Computed values

We ran ωB97M-V/SMD//B3LYP-D4 on the second transition state in the aqueous cleavage of the Si-H bond of Si(SiH3)3-H (a cluster model of silicon) by F⁻ (4 further explicit waters, etchant at 1 mol/L, associative path; at this point: Si-H breaks and H transfer) and found that its WBI of the Si–H bond to the leaving group is 0.08, its central Si atomic charge (IAO) is 0.48 e and its partial charge on the leaving hydrogen from intrinsic atomic orbital analysis is -0.17 e.

We ran ωB97M-V/SMD//B3LYP-D4 on the transition state in the aqueous oxidation of the Si-H bond of Si(OSiH3)(SiH3)2-H (a cluster model of silicon's native oxide) by H2SO5 (3 further explicit waters, etchant at 1 mol/L, its parts already together, one-step oxidation; at this point: Si-O forms, H-O forms, Si-H breaks, O-O breaks and H transfer) and found that its WBI of the Si–H bond to the leaving group is 0.74, its central Si atomic charge (IAO) is 0.78 e, its partial charge on the leaving hydrogen from intrinsic atomic orbital analysis is -0.12 e and its Si-O WBO (bond being formed) is 0.35.

We ran ωB97M-V/SMD//B3LYP-D4 on the first transition state in the aqueous oxidation of the Si-H bond of Si-H on the dimer of a nine-atom cage cut from Si(100) and capped with H (a cluster model of silicon) by H2O2 with F⁻ (3 further explicit waters, etchant at 1 mol/L, its parts already together, multistep oxidation; at this point: Si-O forms and 2 H transfers) and found that its WBI of the Si–H bond to the leaving group is 0.93, its central Si atomic charge (IAO) is 0.19 e, its partial charge on the leaving hydrogen from intrinsic atomic orbital analysis is -0.11 e and its Si-O WBO (bond being formed) is 0.14.

When the transition state in the aqueous cleavage of the Si-H bond of Si(GeH3)3-H (a cluster model of SiGe) by acid hydrolysis with H3O⁺ (3 further explicit waters, etchant at 1 mol/L, direct path with no adduct; at this point: Si-O forms, Si-H breaks and 3 H transfers) is calculated with ωB97M-V/SMD//B3LYP-D4, the WBI of the Si–H bond to the leaving group is 0.38, the central Si atomic charge (IAO) is 0.34 e, the partial charge on the leaving hydrogen from intrinsic atomic orbital analysis is -0.19 e and the Si-O WBO (bond being formed) is 0.31.

When the intermediate in the aqueous cleavage of the Si-H bond of Si(OH)3-H by OH⁻ with N(CH3)4⁺ (3 further explicit waters, etchant at 1 mol/L, its parts already together, associative path; at this point: adduct) is calculated with ωB97M-V/SMD//B3LYP-D4, the WBI of the Si–H bond to the leaving group is 0.74, the central Si atomic charge (IAO) is 1.63 e and the partial charge on the leaving hydrogen from intrinsic atomic orbital analysis is -0.34 e.

When the first intermediate in the aqueous cleavage of the Si-H bond of Si(SiH3)2(OH)-H (a cluster model of silicon) by water (helped by NH3) (3 further explicit waters, etchant at 1 mol/L, associative path; at this point: adduct) is calculated with ωB97M-V/SMD//B3LYP-D4, the WBI of the Si–H bond to the leaving group is 0.89, the central Si atomic charge (IAO) is 0.72 e and the partial charge on the leaving hydrogen from intrinsic atomic orbital analysis is -0.18 e.

We ran ωB97M-V/SMD//B3LYP-D4 on the first intermediate in the aqueous cleavage of the Si-H bond of Si-H at a corner of a ten-atom cage cut from silicon and capped with H, as on a (111) face (a cluster model of silicon) by water (helped by NH3) (3 further explicit waters, etchant at 1 mol/L, associative path; at this point: adduct) and found that its WBI of the Si–H bond to the leaving group is 0.90, its central Si atomic charge (IAO) is 0.51 e, its partial charge on the leaving hydrogen from intrinsic atomic orbital analysis is -0.15 e and its WBI(Si–O, new bond) is 0.48.

When the intermediate in the aqueous cleavage of the Si-H bond of SiH(GeH3)2-H (a cluster model of SiGe) by NH2O⁻ (3 further explicit waters, etchant at 1 mol/L, associative path; at this point: adduct) is calculated with ωB97M-V/SMD//B3LYP-D4, the WBI of the Si–H bond to the leaving group is 0.89, the central Si atomic charge (IAO) is 0.57 e, the partial charge on the leaving hydrogen from intrinsic atomic orbital analysis is -0.18 e and the WBI(Si–O, new bond) is 0.39.

We ran ωB97M-V/SMD//B3LYP-D4 on the second intermediate in the aqueous cleavage of the Si-H bond of Si(SiH3)F2-H (a cluster model of silicon) by NH2O⁻ (3 further explicit waters, etchant at 1 mol/L, associative path; at this point: adduct) and found that its WBI of the Si–H bond to the leaving group is 0.72, its central Si atomic charge (IAO) is 1.37 e and its partial charge on the leaving hydrogen from intrinsic atomic orbital analysis is -0.32 e.

When the third intermediate in the aqueous cleavage of the Si-H bond of SiH(NH2)2-H (a cluster model of hydrogen-rich nitride or polysilazane) by water (3 further explicit waters, in pure water, associative path; at this point: adduct) is calculated with ωB97M-V/SMD//B3LYP-D4, the WBI of the Si–H bond to the leaving group is 0.85, the central Si atomic charge (IAO) is 1.27 e, the partial charge on the leaving hydrogen from intrinsic atomic orbital analysis is -0.23 e and the WBI(Si–O, new bond) is 0.89.

When the intermediate in the aqueous cleavage of the Si-H bond of SiH2(SiH3)-H (a cluster model of silicon) by OH⁻ with N(CH3)4⁺ (3 further explicit waters, etchant at 1 mol/L, its parts already together, associative path; at this point: adduct) is calculated with ωB97M-V/SMD//B3LYP-D4, the WBI of the Si–H bond to the leaving group is 0.76, the central Si atomic charge (IAO) is 0.54 e, the partial charge on the leaving hydrogen from intrinsic atomic orbital analysis is -0.30 e and the WBI(Si–O, new bond) is 0.36.

We ran ωB97M-V/SMD//B3LYP-D4 on the first transition state in the aqueous cleavage of the Si-H bond of SiH(NH2)2-H (a cluster model of hydrogen-rich nitride or polysilazane) by HF2⁻ (3 further explicit waters, etchant at 1 mol/L, associative path; at this point: Si-F forms) and found that its WBI of the Si–H bond to the leaving group is 0.90, its central Si atomic charge (IAO) is 1.25 e, its partial charge on the leaving hydrogen from intrinsic atomic orbital analysis is -0.17 e and its Si-F WBO (bond being formed) is 0.09.